Calculated properties

We ran rVV10 on zinc-blende SiGe (F-43m) (remark: doubtful: it includes the strain energy of another functional's geometry) and found that its energy relative to the I-4m2 phase is -383.5 meV/atom.
We ran DFT (PBE) on Zn7CdS8 (P3m1) (on the lattice of MgZn7S8) and found that its average distance from each atom to its closest neighbor is 2.357 angstrom and its Cd-site bond length averaged over the 4 nearest neighbours is 2.511 angstrom.
When Mg5AgAuZn5 (Pm) (-1.5% biaxial strain in (010), no Poisson relaxation) is calculated with LAK (remark: doubtful: the average over energy may be far from the value at the Fermi level itself, and can even change the other way), the average DOS within approximately ±0.4 eV of the Fermi level is 0.286 states/eV per atom.
When HfReS2Se2 (P-6m2) (+1.2% biaxial strain parallel to (0001)) is calculated with PBE+D3(BJ), the average DOS within approximately ±0.2 eV of the Fermi level is 0.413 states/eV per atom.